First-principles data

| Compound | Space group | Theory | Result |
|---|---|---|---|
| FeIr2 | P-3m1 | DFT-r2SCAN | net magnetic moment 0.0 μB/atom |
| potassium lanthanum tetraphosphate | P21 | DFT-r2SCAN | mean Bader charge (K) 0.90 e; mean Bader charge (La) 2.38 e; mean Bader charge (P) 3.88 e; mean Bader charge (O) -1.57 e |
| Co3Rh2 | Immm | DFT-r2SCAN | states at the Fermi level 0.72 per eV per atom |
| Mg2Pt3In2 | R-3m | DFT-r2SCAN | electrons per atom (filled shells, Pt 5d) 9.2; band centre from the Fermi level (filled shells, Pt 5d) -3.32 eV; electrons per atom (filled shells, In 5s) 1.2; band centre from the Fermi level (filled shells, In 5s) -6.37 eV; electrons per atom (filled shells, In 5p) 2.4; band centre from the Fermi level (filled shells, In 5p) -3.78 eV |